Calculated properties

Ba2ZrTiS6 (Pc)
functional: DFT (r2SCAN)
electronic permittivity by r2SCAN: 10.62

Sr2Rh2Zn (P-3m1)
functional: r2SCAN+rVV10, with faces that a learned potential relaxed and DFT didn't
formation energy of a 5 nm particle, from slabs that a learned potential relaxed and DFT didn't: -0.117 eV per atom

BeTi16V7O40 (P1)
functional: r2SCAN+U
shear modulus: 84 GPa
Young's modulus: 218 GPa

Ag11V12O36 (C2)
functional: r2SCAN+U
volume: 15 Å³/atom

Ta4PtZn2 (P6222), (10-13) surface
functional: DFT (r2SCAN)
surface energy: 2.5 J/m2

(10-3)-oriented Ti4TaW5N10 surface (Cm)
functional: DFT (r2SCAN)
surface energy: 2.7 J/m2

(201)-oriented ScTiPd2Sn2 surface (P-4m2)
functional: DFT-LDA
surface energy: 1.7 J/m2

KU2Pt4 (Immm)
functional: DFT (r2SCAN)
shear modulus: 32 GPa
Young's modulus: 87 GPa

K2CeO3 (C2/m)
functional: DFT (r2SCAN)
volume: 18 Å³/atom

LiAlSi2As4 (I-4)
functional: derived from HSE06, and from the study of doping limits (r2SCAN, against HSE06's band edges)
span between the two doping limits: 0.77 eV

BaAl2O4 (P63/mcm)
functional: DFT (r2SCAN)
bulk modulus: 97 GPa

W8Al (I4/mmm)
functional: DFT (r2SCAN)
shear modulus: 133 GPa
Young's modulus: 346 GPa